[HSE06 hybrid DFT] Ca2Ge4AsP3 (space group Pm) (remark: doubtful: it includes the strain energy of another functional's geometry): ΔH_mix relative to CaGe2P2 (R-3m) and CaGe2As2 (R-3m) = 3.323 meV/atom